- Ba2ZrTiO6 [Amm2], +2% biaxial strain in the (100) plane, other dimensions held: PET-MAD-S 1.6+D3(BJ) (machine-learned potential) lowest optical phonon at the zone centre (negative if imaginary) 84.46 cm⁻¹
- CdCuS2 (cadmium copper sulfide) [R3m]: PBE lowest optical phonon at the zone centre (negative if imaginary) 48.50 cm⁻¹
- ZrPtS4 (zirconium platinum sulfide), two-dimensional crystal, uniaxially strained in-plane by +2%, normal to a shortest lattice vector, remaining dimensions unchanged: PBEsol lowest optical phonon at the zone centre (negative if imaginary) -131.9 cm⁻¹
- SnSiC2 [P-4m2], -1% biaxial strain in the (100) plane: PBEsol lowest optical phonon at the zone centre (negative if imaginary) 231.1 cm⁻¹, mean electronic relative permittivity 8.433, long-wavelength refractive index (mean over directions) 2.904
- trigonal Te [P3121], -2.25% strain applied along the [11-20] axis: PBEsol lowest optical phonon at the zone centre (negative if imaginary) 77.20 cm⁻¹
- cubic WO3, (001) in-plane biaxial strain of +0.75%: PET-OMat-S (machine-learned potential) lowest optical phonon at the zone centre (negative if imaginary) -72.11 cm⁻¹
- alpha-Mg3Sb2, at the lattice parameters of Mg3Bi2: PBEsol lowest optical phonon at the zone centre (negative if imaginary) 66.57 cm⁻¹
- AgCuHgI4 [P222]: SevenNet-l3i5 (machine-learned potential) lowest optical phonon at the zone centre (negative if imaginary) 27.12 cm⁻¹
- Si [Ia-3]: r2SCAN lowest optical phonon at the zone centre (negative if imaginary) 174.2 cm⁻¹
- InGaAlSb3 (indium gallium aluminum antimonide) [P3m1]: PBEsol lowest optical phonon at the zone centre (negative if imaginary) 33.89 cm⁻¹
- ZnTiO3 (zinc titanium oxide) [Pna21]: r2SCAN lowest optical phonon at the zone centre (negative if imaginary) 90.41 cm⁻¹
- Zr2Si3C5 [P3m1]: PET-OMat-S (machine-learned potential) lowest optical phonon at the zone centre (negative if imaginary) 40.28 cm⁻¹